At the r²SCAN level, Ga on Ta's site in amorphous TaC (mean over sites) (remark: a learned potential made the glass) shows a Bader effective charge of Ga, positive for electron loss of 0.72 e, a volume of the Bader basin of Ga of 12.8 Å³, a μ(Ga) of 0 μ_B and a shortest interatomic distance from Ga of 2.12 Å.

At the HSE06 ΔSCF on r²SCAN geometries level, an O atom (neighbours Ga at 1.91 Å (which has 4 O), Ga at 1.97 Å (4 O), Ga at 2.09 Å (5 O), Zn at 2.25 Å (4 O); 2.0 Å from the defect) at an O vacancy (charge +2; the missing O was bonded to 2 Ga and 1 Zn; nearest metals Zn at 1.9 Å, Ga at 1.9 Å, Ga at 3.0 Å, Zn at 3.3 Å and Ga at 3.5 Å) in amorphous Ga-Zn oxide (Ga:Zn = 2:1) (remark: not checked against measurements; a learned potential made the glass; without the cell's charged background, about 0.2 eV higher per unit of positive charge) shows an O 1s binding energy relative to the average for oxygen in the defect-free film of 1.01 eV.

At the HSE06 level, Hf on Ga's site in zinc-blende GaAs (F-43m) (in its lowest form at each charge) shows a diagonal component of the isotropic elastic dipole tensor, P_11 = P_22 = P_33 (charge state +1, E_F at VBM, positive for lattice expansion) of 6.1 eV.

According to PW6B95-D3(BJ)//ωB97X-D3(BJ), the reaction of Ta(CH₃)₃Cl₂ with N₂H₄ to form Ta(NH₂NH)(CH₃)₃Cl and HCl in the gas phase (remark: the same calculation in ωB97M-V missed its lab check on activation energies; one step's saddle wasn't found in DFT) has a relative enthalpy ΔH of the singlet TS in step 2 of 2 at 298 K (separated reactants as zero) of -2.0 kJ/mol.

According to HISS, As on Ga's site with added H near the interface of Al2O3 on As-terminated In0.5Ga0.5As(001) (5.5 Å into the In0.5Ga0.5As from interface 1, the upper As-terminated (001) face of In0.5Ga0.5As against Al2O3) (remark: one site in one model; the passivant doesn't stay bonded at the defect; the same calculation in HSE06 missed its lab check) has a Fermi level position above the In₀.₅Ga₀.₅As VBM where the stable charge state changes between +1 and -1 of 0.83 eV.

According to RPBE on rescaled r²SCAN geometries, one additional Cl atom incorporated in an amorphous Ru₃₇Ta₃₇N₂₆ matrix (mean over cells, without zero-point energy) (remark: not checked against measurements; an unconverged hop may be higher; leaves out a cell with no converged saddle; for H in metallic glasses such barriers are mostly above the measured ones; a learned potential made the glass) has a per-atom permeation barrier relative to gaseous Cl₂ of 3.96 eV.

According to r²SCAN, polar orthorhombic (Pca21) Hf0.5Zr0.5O2 with Y on 12.5% of the cation sites and Mo on 6.25% of the cation sites (stress-free, one quasi-random Hf13Zr13Y4Mo2O64 cell, single domain, axis 1 the long one and 3 along the polarization as counted from fluorite) (remark: not checked against measurements) has an elastic stiffness constant C44 of 79 GPa, an elastic stiffness constant C55 of 63 GPa and an elastic stiffness constant C66 of 103 GPa.

At the r²SCAN level, an O atom (bonded to 2 In, 1 Ga and 1 Zn; 3.24 Å from the defect) at interstitial H (charge -1; as H on metal; nearest metals In at 1.8 Å, In at 1.9 Å, Ga at 2.9 Å, Ga at 3.0 Å and Ga at 3.1 Å) in amorphous 3:2:1 indium-gallium-zinc oxide (remark: not checked against measurements; a learned potential made the glass; usually not the lowest form at this charge; includes a lasting rearrangement of the glass; without the cell's charged background, about 0.2 eV higher per unit of positive charge; with the core hole its sign may differ) shows an O 1s binding energy shift without final-state effects, relative to the O average in the defect-free film of 0.40 eV and an initial-state O 1s core-level binding energy shift relative to the same atom in the defect-free structure of 0.01 eV.

At the r²SCAN ΔSCF level, N on P's site next to a vacancy of Ga in zinc-blende GaP (F-43m) (charge -3, atom: P with 3 Ga at 2.31 to 2.32 Å, 2.1 Å from the defect) (remark: such values missed their lab check, which had only other elements; one k-point can split like atoms by about 0.3 eV) shows a P 2p binding energy shift with respect to the pristine bulk of -1.64 eV, a P 2p initial-state CLS vs. defect-free bulk of -1.65 eV and a final-state term of the P 2p CLS (referenced to the defect-free bulk) of 0.01 eV.

According to TASK, Zn substituting for Al near the a-Al₂O₃/a-InGa₃Zn₂O₈ interface (0.7 Å into the amorphous Al2O3 from interface 1, at a site bonded to 6 O) (remark: one site in one model; one charge is only metastable; the glass itself may hold the carrier; the same calculation in HSE06 missed its lab check) has a (0/-1) charge transition level above the VBM of amorphous InGa₃Zn₂O₈ of -0.21 eV.

At the HSE06 level, H_i in a-Ga-Zn-O (Ga:Zn = 1:5) (150-atom sample no. 7, Fermi level at the conduction band minimum, against ½H2) (remark: a learned potential made the glass; the activation energy is too high, to judge by measurements) shows an E_f + E_m (lowest formation energy, long-range migration barrier), q = +1 of 0.36 eV.

According to GGA-PBEsol, chromium replacing tungsten at the pure edge (1/2)⟨111⟩ dislocation in cubic W (Im3̄m) (Burgers vector 1/2⟨111⟩, line along ⟨112⟩, glide plane (110), one defect per 7.7 Å of line) has a distance of the lowest-energy site from the dislocation core centre of 1.0 Å.

According to PBE0-D3(BJ)/SMD//B3LYP-D4, Si–C bond oxidation by H₂O₂ in aqueous solution for the Si(OH)F₂-CH₃ cluster model of low-k organosilicate glass (3 further explicit waters, etchant at 1 mol/L, an alternative to the lowest path found, multistep oxidation) (remark: this method missed its lab check) has an activation free energy at 25 °C (largest rise from the reactants or any earlier minimum) of 132.3 kJ/mol.

At the LAK on r²SCAN geometries level, AlAs (space group F-43m) doped with Si to 1.4×10²¹ cm⁻³ (6.25% substitution of Al) (periodic array of neutral dopants, at the undoped r2SCAN lattice, no spin-orbit coupling) (remark: not checked against measurements) shows a Fermi level referenced to the CBM in the charged, jellium-compensated undoped cell with as many conduction electrons of 0.446 eV.

According to DD-PBE0 on HSE06 geometries, Be on Al's site next to C on N's site in wurtzite AlN (P63mc) (charge -1, spin 1/2, about C3v symmetry, nucleus: Al with 3 N at 1.89 to 1.93 Å and 1 C at 1.90 Å, 1.9 Å from the atom with the most spin, mean of 3 alike) (remark: the isotropic part lacks core polarization) has an a_iso(²⁷Al) of -25.0 MHz and a ²⁷Al dipolar hyperfine coupling b (A_∥ = a_iso + 2b) of 2.34 MHz.

At the RPBE//rev-vdW-DF2 level, Ta(CH₃)₃Cl₂* → Ta(CH₂)(CH₃)₂Cl₂* + H* over Si-terminated TaSi₂(101̄2) in the presence of 6.5 CH₃ per nm² (1.53 nm² cell) (remark: the surface itself rearranges; the layer rearranges into a higher form than its reference, and a lower one may exist; a lower path, on which other bonds change too, may exist; it binds differently on the clean surface) shows a transition-state energy relative to that on the clean surface, both referenced to the gas phase of 2.87 eV.

According to binary-encounter-Bethe (BEB) theory on Hartree-Fock orbitals with an ωB97M-V threshold, gaseous TeBr(NH2) (name: amidobromotellurium) (remark: this method missed its lab check) has a maximum total electron ionization cross section σ_max of 11.5 Å².

According to finite-field PBEsol, those unreacted O-H bonds that were held in place (2 per cell) around the step Hf-O-H* + AlMe3 → Hf-O-AlMe2* + CH4 (earlier: HfCl4 binds at O-H and loses Cl as HCl, then H2O replaces the grafted group's Cl with OH, releasing HCl (three times)) on α-cristobalite SiO₂(101) surface with 4.9 single silanol groups per nm² (1.6 nm² cell) (remark: not checked against measurements; the product may have lower forms; each bond is taken as a local mode) has a total infrared stretching intensity after the reaction step, polarised perpendicular to the surface of 17 km/mol.

At the HSE06 band edges on the r²SCAN+rVV10 line-up level, a wurtzite Ga₀.₆₇Sc₀.₃₃N(0001) film sandwiched between Ta-terminated TaC(111) electrodes under short-circuit conditions (8 cation planes thick, ordered alloy with zigzag chains of the rarer cation, rock-salt TaC strained to fit the film, abrupt single-domain model) (remark: this method missed its lab check) shows an electron barrier Φ_e at the interface with negative bound polarization charge of 1.51 eV, an electron SBH at the interface on the head side of the polarization vector of 0.70 eV, a depth of the valence-band maximum below the electrode Fermi level (P away from the interface) of 2.78 eV and a Φ_p (P pointing toward the interface) of 3.59 eV.

According to r²SCAN, Sn on Ga's site with added F near the interface of amorphous Al2O3 on amorphous InGaZnO4 (6.9 Å into the amorphous InGaZnO4 from interface 1) (remark: one site in one model; includes a wider rearrangement of the stack; not checked against measurements) has a binding energy (positive if bound) relative to interstitial F 6.3 Å into the amorphous InGaZnO₄, Fermi level at the VBM of amorphous InGaZnO₄ of 0.14 eV.

At the r²SCAN+rVV10 level, the reaction Si-CH3 + HBr → Si-Br + CH4 of one molecule with one Si-CH3 bond in porous organosilicate glass (SiCOH) with two methyl groups to three Si (modelled as Si27C18O45H54) (at one 1.84 Å bond picked as typical, with the attacked Si bonded to 3 O and 1 C, and the leaving C to 3 H and 1 Si at angles of 110°, 111° and 112° to the bond) (remark: this method missed its lab check on reaction energies; the glass is a bond-switching model) shows a reaction energy (relative to the gas-phase molecule and pristine glass, by-product in the gas phase, negative if exothermic) of -1.03 eV.

At the rev-vdW-DF2 level, atomic aluminum adsorbed on a freestanding monolayer of gray arsenic (remark: such values missed their lab check) shows a (+1/0) defect level above the top of the valence band of 0.60 eV, a (+1/0) defect level below the bottom of the conduction band of 0.96 eV, a defect level ε(+1/0) with respect to the vacuum level of -4.89 eV, a (0/−1) defect level above the top of the valence band of 1.37 eV, a (0/−1) defect level below the bottom of the conduction band of 0.19 eV and a defect level ε(0/-1) with respect to the vacuum level of -4.12 eV.

According to rev-vdW-DF2//r²SCAN+rVV10, the etch reaction NiF2(s) + 2 Hhfac(g) → Ni(hfac)2(g) + 2 HF(g) of NiF₂(s) (P42/mnm) (remark: only r2SCAN+rVV10 has a lab check's verdict; a structure isn't fully relaxed; another spin state is close in energy) has a total reaction energy per atom removed of 0.25 eV.

According to rev-vdW-DF2, the reaction Mo((CH3)3CNH2)((CH3)3CN)(NH)* → Mo((CH3)3CN)(NH)* + (CH3)3CNH2* on Mo/N-terminated β-Mo2N(001) (remark: this method puts whole depositions too far uphill; the program warned about an electronic state) has a reaction energy with each species adsorbed separately of -0.55 eV.